Simulation summary

| crystal | space group | case | functional | calculated minimum direct band gap [eV] |
|---|---|---|---|---|
| rhombohedral KGeSb | R3m | - | WC | 0.334 |
| Mg3AlGaO6 | R3m | - | LDA | 3.112 |
| tetragonal potassium azide | I4/mcm | uniaxial [100] strain of -3%, laterally clamped | LDA | 3.868 |
| orthorhombic CsH₂I | Pmmn | - | evGW@r2SCAN | 7.988 |